Computed values

[r²SCAN] monoclinic hafnium(IV) oxide (P21/c), complex formed by O-site C and O-site N (remark: the host may rearrange around C_O–N_O(+5); the host may rearrange around C_O(+6); C_O(+6) may not be converged; a level of C_O–N_O may be missing): pairing energy ((C_O–N_O)^••••• from C_O^•••••• + N_O′, isolated defects minus complex) = 3.19 eV